compound & system & method & remark & core-level Cu 2p3/2 binding-energy shift (relative to the substrate's own line) [eV] & initial-state part of the Cu 2p3/2 shift (relative to the substrate's own line) [eV] & final-state (screening) part of the Cu 2p3/2 shift (relative to the substrate's own line) [eV] \\
\hline
Cu2O(111) (clean surface) & surface Cu atom (bonded to O, and to I of the adsorbate; 0.6 Å below the adsorbate-free surface's top heavy atom; one of 2 alike) beside reacted SiH2I2 (split into H2ISi (on Cu and O) and I (on Cu)), coverage 0.81 per nm² & r²SCAN ΔSCF on r²SCAN+rVV10 geometries & its lab check passed, but had no case like this; another termination may be more stable; the surface is metastable, as it has a lower form; includes a rearrangement of the slab; other products may be lower; less sure for a transition metal in a compound & 0.42 & -0.22 & 0.64 \\